{"compound": "LiCrMo2O8", "space_group": "P-1", "system": "(01-1) surface", "method": "r²SCAN+U", "ionization energy [eV]": 7.7}
{"compound": "AgCdAlTe3", "space_group": "Cm", "system": "(010) surface", "method": "DFT (r2SCAN)", "ionization energy [eV]": 5.4}
{"compound": "Ba3Si2As4", "space_group": "C2/c", "system": "(001) surface", "method": "DFT (r2SCAN)", "ionization energy [eV]": 3.9}
{"compound": "GaN", "system": "(10-10) surface", "experiment": "GaN (P63mc): ionisation energy = 7.5 eV (p-type; sum of electron affinity and band gap)", "method": "DFT (r2SCAN)", "ionization energy [eV]": 5.9}
{"compound": "Sr2CrNbO6", "space_group": "P63/mmc", "system": "(11-20) surface", "method": "r²SCAN+U", "ionization energy [eV]": 5.4}
{"compound": "matlockite (PbClF)", "system": "(001) surface", "method": "r²SCAN+rVV10", "ionization energy [eV]": 7.6}
{"compound": "Zn3Mn3(AsO4)4", "space_group": "P21/c", "system": "(001) surface", "method": "r²SCAN+U", "ionization energy [eV]": 6.2}
{"compound": "Sr2OTe", "space_group": "P4/nmm", "system": "(001) surface", "method": "r²SCAN+rVV10", "ionization energy [eV]": 4.5}